Simulation summary

crystal & space group & system & method & remark & result \\
\hline
In3AlP2As2 & Fmm2 & - & HSE06 & - & bulk modulus K 68 GPa \\
Sc2SiTe & R-3m, No. 166 & (10-10) surface, 5.7-Å-thick slab & LDA & - & work function φ 3.6 eV \\
wurtzite-derived Zn3WN4 & - & Cd_Zn (site 2 of 2), sublattice concentration 1/12 & r2SCAN & - & substitution energy 1.0 eV \\
Ta4SeS11 & Pm & - & LDA & doubtful: it includes the strain energy of another functional's geometry & enthalpy of formation -1.1 eV atom⁻¹ \\
mercury zinc telluride (HgZn3Te4) & Pm, No. 6 & neutral V_Te (site 4 of 4), vs. pure elements, 32 atoms/cell & r2SCAN & - & formation energy 1.6 eV \\
Mo7Cr intermetallic & R-3m, No. 166 & W_Cr, sublattice concentration 1/4 & PBEsol & - & near-Fermi-level density of states (DOS, window half-width ≈ 0.4 eV) 0.722 states/eV per atom \\
strontium lead hafnium oxide (SrPbHf2O6) & Cm, No. 8 & - & DD-RSH-CAM & - & calculated VBM–CBM gap 4.6 eV \\
Ti5NiGa4 intermetallic & P4/mmm, No. 123 & (101) surface, 11.0-Å-thick slab & optB88-vdW & - & near-Fermi-level density of states (DOS, window half-width ≈ 0.2 eV) 0.885 states/eV per atom; spin polarization near the Fermi level 3.79 %; largest atomic spin magnetic moment 0.976 Bohr magnetons \\
strontium calcium lead sulfide (Sr2CaPbS4) & P2/m, No. 10 & Al_Pb, 16.7% Al doping & OFR2 & - & total magnetization of the cell 1 Bohr magnetons; largest atomic spin magnetic moment 0.269 Bohr magnetons \\
SrAc2S2H4 & I4/mmm, No. 139 & (100) surface, 8.3-Å-thick slab & HSEsol & - & electron affinity (EA) 2.2 eV \\
CaGa3Al intermetallic & I4mm, No. 107 & - & PET-OMat-S (machine-learned potential) & - & minimum optical phonon frequency ω_min at the Γ point (imaginary modes negative) 34.09 cm^-1 \\
Rb2ThCl2I4 & C2/m, No. 12 & neutral V_Th, vs. pure elements, 36 atoms/cell & PBEsol & - & formation energy 8.4 eV \\
Rb2TiCl4Br2 & I4/mmm, No. 139 & S_Cl, sublattice concentration 1/16 & PBEsol & doubtful & calculated largest energy gap near the Fermi level 0.741 eV \\
indium gallium nitride (In2Ga3N5) & I-4m2, No. 119 & As_N (site 2 of 3), sublattice concentration 1/25 & PBEsol & - & calculated ε(lowest unoccupied) − ε(highest occupied) 0.188 eV \\
niobium chromium carbide (Nb2Cr3C2) & C2/m, No. 12 & - & r2SCAN & - & calculated VBM–CBM gap 0.0 eV \\
tin platinum selenide (Sn2PtSe6) & P-31m, No. 162 & 2D form, 1-layer slab & HSE06+BSE & - & binding energy of the lowest zero-momentum exciton 0.625 eV; optical gap (lowest bright exciton) 1.764 eV \\
CaBe2Ge2-type CeNi2As2 & - & neutral V_Ni (5-fold site), 30-atom supercell & PBEsol & - & mean outward NN displacement Δr around the defect -0.059 Å; maximum host-atom displacement 0.070 Å \\
titanium zinc oxide (Ti2ZnO) & Cmcm, No. 63 & (001) surface, 10.3-Å-thick slab & HSE12s & - & near-Fermi-level density of states (DOS, window half-width ≈ 0.2 eV) 0.457 states/eV per atom \\
W3Mo3Cr2N8 & P3m1 & - & PBEsol+DMFT & - & largest long-lived d-shell local moment in the paramagnetic state 0.950 Bohr magnetons; max. d-shell μ_inst 2.099 Bohr magnetons \\
Cu2ZnGa2Se3S2 & Cm & - & r2SCAN & - & threshold energy for strong absorption (10 per micrometer) 2.219 eV; spectral reflectance at 589 nm 26.59 %; refractive index at 589 nm 3.058; imaginary refractive index (589 nm) 0.439; refractive index at 193 nm 2.439; imaginary refractive index (193 nm) 2.040 \\
CaZn2TeO6 & R3, No. 146 & - & CAM-B3LYP & - & average volume per atom 12 A^3/atom \\
Ti2Ag intermetallic & I4/mmm, No. 139 & Ru_Ag, sublattice concentration 1/9 & r²SCAN+SOC & doubtful: it includes the strain energy of another functional's geometry & substitution energy -0.7 eV \\
Co2Ni3Cu2 & I4mm & (100) surface, 6.1 Å film & r2SCAN & - & magnetic moment 0.9 μB/atom \\
BaSr2Pb2Nb4O15 & P3m1, No. 156 & - & r2SCAN & - & mh* (harmonic average over directions) 1.756 mₑ \\
Ni5CuGe2 & Pbam & Si substituting for Ge, 1 in 8 & SOGGA11 & - & near-Fermi-level density of states (DOS, window half-width ≈ 0.4 eV) 0.522 states/eV per atom \\
Y4ScAg5 intermetallic & P4/mmm, No. 123 & (110) surface, 5.0-Å-thick slab & HSE03 & doubtful: it includes the strain energy of another functional's geometry & surface energy γ 1.0 J m-2 \\
CaLa2CoBi intermetallic & P2/m, No. 10 & - & optB88-vdW & - & near-Fermi-level density of states (DOS, window half-width ≈ 0.4 eV) 0.618 states/eV per atom \\
indium gallium aluminum nitride (In4GaAlN6) & P3, No. 143 & neutral V_N (next to 1 Al and 3 In), 36-atom supercell & HSE06 & - & calculated largest energy gap near the Fermi level 2.086 eV; calculated ε(lowest unoccupied) − ε(highest occupied) 0.000 eV \\
theta-CuGa2 & - & (001) surface, 17.3-Å-thick slab & r2SCAN & - & surface energy γ 1.1 J m-2 \\
Ga4Al2P3As3 & Pm, No. 6 & Pb_Al (next to 2 As and 2 P), sublattice concentration 1/4 & HSE06 & doubtful: it includes the strain energy of another functional's geometry & substitution energy 2.7 eV \\
trirutile ZnTa2O6 & - & (001) surface, 9.2-Å-thick slab & r2SCAN & - & electron affinity (EA) 4.7 eV \\
manganese nickel silicide (Mn2Ni3Si) & P6_3/mmc, No. 194 & Sn_Si, sublattice concentration 1/6 & LDA & doubtful: it includes the strain energy of another functional's geometry & substitution energy 2.3 eV \\